{"compound": "Al2CoIr (1 1 0)", "space_group": "P4/mmm, #123", "system": "8.3 Å thick layer", "method": "GGA-PBEsol", "mean distance to the nearest neighbour [Å]": 2.459, "distance between the film's outermost nuclei [Å]": 6.390, "shortest distance between two atoms [Å]": 2.376}
{"compound": "rocksalt NZr (1 1 0)", "system": "9.6 Å thick layer", "method": "GGA-PBEsol", "mean distance to the nearest neighbour [Å]": 2.202, "distance between the film's outermost nuclei [Å]": 7.895, "shortest distance between two atoms [Å]": 2.159}